Simulation summary

## Co4AuGa5 (space group P4/mmm)
LAK results
total magnetic moment per atom: 0.3 μ_B/atom